Relaxed structures from a DFT study of the etch step Br2(g) → Br (on 1 O) + Br (on 1 Zr) (Br2 breaking its Br-Br bond) on bare monoclinic ZrO2(-111)

They can include metastable forms, forms that only their symmetry keeps from distorting, and reference structures, such as a clean host or a free molecule. Many lattices were held, and may come from another functional. Learned potentials proposed many of the starting structures, and made any amorphous part.

A slab (2 Br, 72 O and 36 Zr atoms), relaxed in r2SCAN+rVV10 with the first 36 atoms held:
110
Lattice="11.9703 0 0 -4.9808 11.1149 0 0 0 25" pbc="T T F"
O 8.003 3.232 6
O 2.352 6.937 6
O -3.298 10.642 6
O 10.682 0.442 6.446
O 5.031 4.147 6.446
O -0.619 7.852 6.446
O 4.436 0.532 6.537
O -1.214 4.237 6.537
O 5.106 7.942 6.537
O 8.232 0.659 6.927
Zr 9.528 2.347 6.899
O 2.582 4.364 6.927
Zr 3.877 6.052 6.899
O -3.069 8.069 6.927
Zr -1.773 9.757 6.899
O 1.8 2.027 7.142
O 8.12 5.732 7.142
O 2.47 9.437 7.142
Zr 3.832 2.599 7.155
Zr -1.819 6.304 7.155
Zr 4.501 10.009 7.155
Zr 6.307 0.128 7.431
Zr 0.589 0.353 7.428
Zr 0.657 3.833 7.431
Zr 6.909 4.058 7.428
Zr 6.976 7.538 7.431
Zr 1.258 7.763 7.428
O 5.876 2.143 7.948
O 0.226 5.848 7.948
O 6.546 9.553 7.948
O -0.562 2.257 8.149
O 5.758 5.962 8.149
O 0.108 9.667 8.149
O 8.593 3.098 8.498
O 2.943 6.803 8.498
O -2.708 10.508 8.498
O 3.764 2.938 9.142
O -1.878 6.646 9.143
O 4.444 10.359 9.139
O 6.685 0.205 9.52
O 1.043 3.92 9.511
O 7.361 7.62 9.514
O 0.245 0.298 9.738
O 6.563 4.012 9.729
O 0.916 7.711 9.739
Zr 5.53 2.08 10.068
Zr -0.107 5.77 10.052
Zr 6.213 9.476 10.052
O -1.393 4.176 10.217
O 4.924 7.883 10.217
O 4.261 0.467 10.272
Zr -0.27 2.289 10.29
Zr 6.039 5.992 10.292
Zr 0.39 9.696 10.305
Zr 8.62 3.606 10.511
Zr 2.968 7.302 10.504
Zr -2.688 11.005 10.518
O 9.75 1.715 10.592
O 4.075 5.444 10.576
O -1.577 9.125 10.568
Zr 8.454 0.129 10.751
Zr 2.805 3.831 10.777
Zr -2.852 7.528 10.764
O 1.78 1.884 11.084
O 8.095 5.589 11.082
O 2.457 9.296 11.079
O 7.325 1.985 11.265
O 1.646 5.679 11.311
O -4.008 9.379 11.305
O 4.568 3.033 11.649
O -1.072 6.667 11.677
O 5.231 10.352 11.672
O -0.263 2.787 12.314
O 6.048 6.465 12.326
O 0.377 10.028 12.358
O 8.89 3.62 12.658
O 3.23 7.358 12.658
O -2.394 11.019 12.66
O 8.09 0.024 12.856
O 2.465 3.745 12.888
O -3.194 7.444 12.865
Zr 2.143 9.186 13.328
Zr 1.414 1.833 13.381
Zr 7.659 2.054 13.356
Zr 7.74 5.516 13.387
Zr 2.023 5.763 13.396
Zr -3.631 9.449 13.392
O 5.671 1.46 13.473
O 0.216 0.151 13.651
Zr 4.499 3.269 13.699
O 6.547 3.821 13.706
Zr -1.145 6.992 13.665
Zr 5.171 10.705 13.657
O 0.905 7.56 13.755
Zr -1.205 3.535 13.912
O 0.092 5.222 13.866
Zr 5.129 7.23 13.932
O 6.421 8.934 13.905
Zr -0.579 10.961 13.881
O 9.548 1.633 14.252
O 3.293 1.706 14.337
O 3.894 5.393 14.275
O -1.762 9.058 14.292
O -2.348 5.441 14.355
O 3.972 9.146 14.364
O 0.322 2.653 14.81
O 6.658 6.354 14.817
O 1.036 10.029 14.879
Br 5.851 0.617 16.216
Br 5.252 2.99 16.772

A slab (2 Br, 72 O and 36 Zr atoms), relaxed in r2SCAN+rVV10 with the first 36 atoms held:
110
Lattice="11.9703 0 0 -4.9808 11.1149 0 0 0 25" pbc="T T F"
O 8.003 3.232 6
O 2.352 6.937 6
O -3.298 10.642 6
O 10.682 0.442 6.446
O 5.031 4.147 6.446
O -0.619 7.852 6.446
O 4.436 0.532 6.537
O -1.214 4.237 6.537
O 5.106 7.942 6.537
O 8.232 0.659 6.927
Zr 9.528 2.347 6.899
O 2.582 4.364 6.927
Zr 3.877 6.052 6.899
O -3.069 8.069 6.927
Zr -1.773 9.757 6.899
O 1.8 2.027 7.142
O 8.12 5.732 7.142
O 2.47 9.437 7.142
Zr 3.832 2.599 7.155
Zr -1.819 6.304 7.155
Zr 4.501 10.009 7.155
Zr 6.307 0.128 7.431
Zr 0.589 0.353 7.428
Zr 0.657 3.833 7.431
Zr 6.909 4.058 7.428
Zr 6.976 7.538 7.431
Zr 1.258 7.763 7.428
O 5.876 2.143 7.948
O 0.226 5.848 7.948
O 6.546 9.553 7.948
O -0.562 2.257 8.149
O 5.758 5.962 8.149
O 0.108 9.667 8.149
O 8.593 3.098 8.498
O 2.943 6.803 8.498
O -2.708 10.508 8.498
O 3.763 2.95 9.145
O -1.87 6.657 9.143
O 4.447 10.375 9.137
O 6.686 0.207 9.521
O 1.05 3.922 9.516
O 7.366 7.625 9.51
O 0.242 0.305 9.737
O 6.568 4.014 9.741
O 0.917 7.712 9.74
Zr 5.516 2.093 10.09
Zr -0.099 5.764 10.053
Zr 6.209 9.479 10.051
O 4.253 0.458 10.247
O -1.403 4.184 10.196
O 4.92 7.887 10.184
Zr -0.265 2.307 10.287
Zr 6.046 5.999 10.293
Zr 0.382 9.705 10.292
Zr 8.615 3.606 10.521
Zr 2.975 7.289 10.483
Zr -2.696 11.012 10.507
O 9.751 1.726 10.605
O 4.092 5.442 10.596
O -1.574 9.13 10.573
Zr 8.455 0.15 10.745
Zr 2.839 3.81 10.819
Zr -2.847 7.534 10.759
O 1.771 1.89 11.093
O 8.106 5.599 11.079
O 2.455 9.301 11.062
O 7.311 1.977 11.295
O 1.655 5.674 11.317
O -4.016 9.38 11.303
O 4.548 2.952 11.679
O -1.063 6.669 11.681
O 5.217 10.341 11.675
O -0.251 2.863 12.296
O 6.079 6.544 12.306
O 0.397 10.079 12.368
O 3.232 7.387 12.614
O -2.387 11.003 12.622
O 8.899 3.631 12.663
O 8.086 0.031 12.856
O -3.171 7.471 12.869
O 2.486 3.766 12.95
Zr 2.205 9.167 13.223
Zr 1.399 1.865 13.376
Zr 7.649 2.054 13.39
Zr 7.746 5.527 13.362
Zr 2.028 5.791 13.392
Zr -3.639 9.458 13.388
O 0.212 0.177 13.575
O 6.529 3.848 13.574
O 5.698 1.451 13.725
Zr -1.134 7.014 13.664
Zr 5.176 10.73 13.656
O 0.916 7.631 13.752
Zr -0.642 10.995 13.837
Zr 4.503 3.3 13.883
Zr -1.211 3.568 13.901
O 0.103 5.271 13.896
Zr 5.144 7.241 13.933
O 6.436 8.979 13.969
O 9.577 1.651 14.227
O 3.892 5.494 14.243
O 3.252 1.636 14.312
O -2.343 5.464 14.343
O -1.74 9.109 14.302
O 3.964 9.143 14.333
O 0.304 2.666 14.8
O 6.675 6.361 14.796
O 1.081 10.097 14.938
Br 6.969 0.031 16.124
Br 4.958 3.336 16.456

A slab (2 Br, 72 O and 36 Zr atoms), relaxed in r2SCAN+rVV10 with the first 36 atoms held:
110
Lattice="11.9703 0 0 -4.9808 11.1149 0 0 0 25" pbc="T T F"
O 8.003 3.232 6
O 2.352 6.937 6
O -3.298 10.642 6
O 10.682 0.442 6.446
O 5.031 4.147 6.446
O -0.619 7.852 6.446
O 4.436 0.532 6.537
O -1.214 4.237 6.537
O 5.106 7.942 6.537
O 8.232 0.659 6.927
Zr 9.528 2.347 6.899
O 2.582 4.364 6.927
Zr 3.877 6.052 6.899
O -3.069 8.069 6.927
Zr -1.773 9.757 6.899
O 1.8 2.027 7.142
O 8.12 5.732 7.142
O 2.47 9.437 7.142
Zr 3.832 2.599 7.155
Zr -1.819 6.304 7.155
Zr 4.501 10.009 7.155
Zr 6.307 0.128 7.431
Zr 0.589 0.353 7.428
Zr 0.657 3.833 7.431
Zr 6.909 4.058 7.428
Zr 6.976 7.538 7.431
Zr 1.258 7.763 7.428
O 5.876 2.143 7.948
O 0.226 5.848 7.948
O 6.546 9.553 7.948
O -0.562 2.257 8.149
O 5.758 5.962 8.149
O 0.108 9.667 8.149
O 8.593 3.098 8.498
O 2.943 6.803 8.498
O -2.708 10.508 8.498
O 3.775 2.952 9.141
O -1.872 6.666 9.14
O 4.442 10.37 9.136
O 6.691 0.216 9.512
O 1.045 3.918 9.513
O 7.361 7.621 9.512
O 0.242 0.305 9.737
O 6.564 4.009 9.739
O 0.912 7.713 9.739
Zr -0.108 5.773 10.049
Zr 5.541 2.068 10.051
Zr 6.209 9.481 10.053
O 4.252 0.471 10.214
O -1.401 4.178 10.19
O 4.92 7.88 10.207
Zr -0.278 2.29 10.293
Zr 6.04 5.997 10.291
Zr 0.396 9.703 10.293
Zr 8.618 3.612 10.517
Zr 2.966 7.314 10.519
Zr -2.684 11.01 10.522
O 9.741 1.728 10.613
O 4.084 5.426 10.6
O -1.556 9.129 10.611
Zr 8.451 0.126 10.76
Zr 2.798 3.83 10.76
Zr -2.852 7.538 10.76
O 1.783 1.883 11.081
O 8.101 5.604 11.079
O 2.445 9.304 11.077
O 7.297 1.98 11.3
O 1.646 5.684 11.301
O -4.002 9.388 11.279
O 4.57 2.95 11.673
O -1.085 6.636 11.674
O 5.209 10.349 11.659
O -0.242 2.837 12.305
O 6.058 6.48 12.316
O 0.417 10.211 12.322
O 8.902 3.648 12.656
O 3.254 7.347 12.659
O -2.38 11.027 12.683
O 8.116 0.056 12.871
O 2.466 3.759 12.861
O -3.169 7.479 12.872
Zr 1.432 1.841 13.374
Zr 7.689 2.077 13.378
Zr 7.749 5.554 13.384
Zr 2.039 5.771 13.381
Zr 2.105 9.254 13.388
Zr -3.635 9.482 13.381
O 0.188 0.184 13.533
Zr 4.508 3.313 13.656
O 6.548 3.879 13.687
Zr -1.123 6.978 13.658
O 0.896 7.574 13.67
Zr 5.17 10.713 13.657
O 6.399 8.948 13.789
O 5.763 1.547 13.89
Zr -1.192 3.543 13.912
O 0.119 5.237 13.914
Zr 5.128 7.266 13.909
Zr -0.497 10.991 13.918
O 9.551 1.68 14.28
O 3.905 5.368 14.28
O -1.693 9.045 14.333
O 3.314 1.764 14.359
O -2.338 5.446 14.364
O 3.972 9.153 14.374
O 0.332 2.641 14.806
O 6.667 6.402 14.81
O 1.018 10.089 14.819
Br -3.299 9.743 16.13
Br 6.629 10.553 17.013

A slab (2 Br, 72 O and 36 Zr atoms), relaxed in r2SCAN+rVV10 with the first 36 atoms held:
110
Lattice="11.9703 0 0 -4.9808 11.1149 0 0 0 25" pbc="T T F"
O 8.003 3.232 6
O 2.352 6.937 6
O -3.298 10.642 6
O 10.682 0.442 6.446
O 5.031 4.147 6.446
O -0.619 7.852 6.446
O 4.436 0.532 6.537
O -1.214 4.237 6.537
O 5.106 7.942 6.537
O 8.232 0.659 6.927
Zr 9.528 2.347 6.899
O 2.582 4.364 6.927
Zr 3.877 6.052 6.899
O -3.069 8.069 6.927
Zr -1.773 9.757 6.899
O 1.8 2.027 7.142
O 8.12 5.732 7.142
O 2.47 9.437 7.142
Zr 3.832 2.599 7.155
Zr -1.819 6.304 7.155
Zr 4.501 10.009 7.155
Zr 6.307 0.128 7.431
Zr 0.589 0.353 7.428
Zr 0.657 3.833 7.431
Zr 6.909 4.058 7.428
Zr 6.976 7.538 7.431
Zr 1.258 7.763 7.428
O 5.876 2.143 7.948
O 0.226 5.848 7.948
O 6.546 9.553 7.948
O -0.562 2.257 8.149
O 5.758 5.962 8.149
O 0.108 9.667 8.149
O 8.593 3.098 8.498
O 2.943 6.803 8.498
O -2.708 10.508 8.498
O 3.772 2.961 9.136
O -1.873 6.658 9.141
O 4.449 10.372 9.14
O 6.693 0.211 9.511
O 1.04 3.922 9.512
O 7.366 7.624 9.513
O 0.243 0.303 9.739
O 6.561 4.011 9.737
O 0.916 7.715 9.74
Zr 6.215 9.477 10.05
Zr 5.536 2.072 10.053
Zr -0.107 5.774 10.051
O 4.251 0.47 10.205
O -1.399 4.177 10.212
O 4.92 7.884 10.187
Zr -0.275 2.293 10.293
Zr 6.041 5.996 10.292
Zr 0.396 9.703 10.291
Zr 8.615 3.602 10.52
Zr 2.971 7.318 10.517
Zr -2.683 11.018 10.519
O 9.746 1.72 10.612
O 4.091 5.433 10.616
O -1.563 9.133 10.601
Zr 8.451 0.127 10.759
Zr 2.799 3.831 10.763
Zr -2.849 7.538 10.758
O 1.775 1.894 11.078
O 8.103 5.59 11.079
O 2.454 9.31 11.079
O 7.3 1.978 11.277
O 1.649 5.686 11.301
O -4.002 9.389 11.301
O 4.536 2.938 11.659
O -1.078 6.655 11.673
O 5.238 10.341 11.675
O -0.25 2.806 12.32
O 6.083 6.553 12.304
O 0.411 10.188 12.315
O 8.925 3.621 12.68
O 3.258 7.356 12.657
O -2.394 11.052 12.658
O 8.134 0.072 12.871
O 2.467 3.764 12.874
O -3.18 7.466 12.86
Zr 1.436 1.844 13.387
Zr 7.669 2.076 13.377
Zr 7.758 5.548 13.368
Zr 2.045 5.786 13.379
Zr 2.104 9.263 13.384
Zr -3.606 9.476 13.382
O 6.509 3.894 13.515
O 0.229 0.166 13.667
Zr 4.503 3.305 13.659
Zr -1.136 7.019 13.656
O 0.902 7.588 13.685
Zr 5.199 10.69 13.659
O 5.732 1.541 13.789
Zr -1.163 3.584 13.916
O 0.118 5.255 13.893
Zr 5.138 7.252 13.913
O 6.444 8.946 13.921
Zr -0.521 10.974 13.907
O 9.603 1.643 14.333
O 3.904 5.389 14.282
O -1.742 9.074 14.28
O 3.304 1.743 14.373
O -2.332 5.47 14.357
O 3.987 9.156 14.365
O 0.349 2.678 14.818
O 6.659 6.345 14.805
O 1.019 10.111 14.81
Br 7.948 2.379 16.131
Br 5.882 3.222 16.917

A slab (2 Br, 72 O and 36 Zr atoms), relaxed in r2SCAN+rVV10 with the first 36 atoms held:
110
Lattice="11.9703 0 0 -4.9808 11.1149 0 0 0 25" pbc="T T F"
O 8.003 3.232 6
O 2.352 6.937 6
O -3.298 10.642 6
O 10.682 0.442 6.446
O 5.031 4.147 6.446
O -0.619 7.852 6.446
O 4.436 0.532 6.537
O -1.214 4.237 6.537
O 5.106 7.942 6.537
O 8.232 0.659 6.927
Zr 9.528 2.347 6.899
O 2.582 4.364 6.927
Zr 3.877 6.052 6.899
O -3.069 8.069 6.927
Zr -1.773 9.757 6.899
O 1.8 2.027 7.142
O 8.12 5.732 7.142
O 2.47 9.437 7.142
Zr 3.832 2.599 7.155
Zr -1.819 6.304 7.155
Zr 4.501 10.009 7.155
Zr 6.307 0.128 7.431
Zr 0.589 0.353 7.428
Zr 0.657 3.833 7.431
Zr 6.909 4.058 7.428
Zr 6.976 7.538 7.431
Zr 1.258 7.763 7.428
O 5.876 2.143 7.948
O 0.226 5.848 7.948
O 6.546 9.553 7.948
O -0.562 2.257 8.149
O 5.758 5.962 8.149
O 0.108 9.667 8.149
O 8.593 3.098 8.498
O 2.943 6.803 8.498
O -2.708 10.508 8.498
O -1.88 6.647 9.141
O 4.454 10.376 9.134
O 3.764 2.956 9.151
O 6.689 0.216 9.509
O 1.056 3.918 9.522
O 7.357 7.618 9.51
O 6.559 4.011 9.733
O 0.906 7.701 9.747
O 0.262 0.319 9.751
Zr 5.539 2.069 10.043
Zr 6.212 9.477 10.047
Zr -0.1 5.766 10.057
O 4.254 0.463 10.219
O -1.399 4.176 10.195
O 4.921 7.887 10.214
Zr -0.268 2.304 10.298
Zr 6.032 5.997 10.299
Zr 0.389 9.695 10.287
Zr 8.615 3.616 10.513
Zr 2.958 7.306 10.517
Zr -2.68 11.014 10.526
O 9.757 1.728 10.619
O 4.076 5.429 10.579
O -1.577 9.119 10.579
Zr 8.454 0.131 10.739
Zr 2.819 3.839 10.818
Zr -2.859 7.524 10.752
O 2.454 9.313 11.048
O 1.795 1.913 11.143
O 8.07 5.596 11.091
O 7.315 1.987 11.277
O 1.637 5.666 11.331
O -4.02 9.371 11.295
O 4.577 2.934 11.657
O -1.114 6.627 11.675
O 5.241 10.356 11.664
O -0.228 2.861 12.322
O 5.989 6.446 12.344
O 0.382 10.107 12.314
O 3.247 7.366 12.633
O -2.401 10.984 12.631
O 8.904 3.632 12.652
O 8.122 0.055 12.838
O -3.223 7.453 12.866
O 2.627 3.845 13.017
Zr 1.427 1.853 13.402
Zr 7.724 2.056 13.361
Zr 7.684 5.546 13.404
Zr 2.108 9.252 13.354
Zr -3.634 9.468 13.369
Zr 1.967 5.846 13.454
O 0.231 0.195 13.636
O 0.835 7.602 13.616
Zr 5.182 10.748 13.641
O 5.772 1.384 13.681
Zr 4.605 3.032 13.686
O 6.554 3.796 13.741
Zr -1.193 6.995 13.656
Zr -1.201 3.568 13.919
O 0.068 5.265 13.938
Zr 5.088 7.361 13.938
O 6.424 8.994 13.928
Zr -0.553 10.833 13.929
O 3.312 1.575 14.344
O 9.576 1.663 14.267
O -1.774 9.036 14.301
O 3.977 9.222 14.347
O -2.39 5.445 14.362
O 0.336 2.681 14.815
O 3.569 6.051 14.754
O 6.599 6.388 14.811
O 1.028 10.042 14.811
Br 4.221 4.443 16.058
Br 5.227 2.451 17.091
